crystal & system & theory & remark & IR intensity per cell with the field normal to the surface [km/mol] \\
\hline
SiO$_{2}$(101) (α-cristobalite, 4.9 single silanols/nm²) & band of the O-H stretch of weakly hydrogen-bonded OH bonded to Si (mixed with the O-H stretch of weakly hydrogen-bonded OH bonded to La and Si; one mode per cell) at the reacting site after the step La-O-H* + Hf(NMe2)4 → La-O-Hf(NMe2)3* + HNMe2 (earlier: LaCp3 binds at O-H and loses Cp as CpH, then H2O replaces the grafted group's Cp with OH, releasing CpH (twice)), 1.6 nm² per periodic cell & r2SCAN+rVV10 & not checked against measurements; other bonds also changed, which the equation doesn't show; the product may have lower forms & 8.4 \\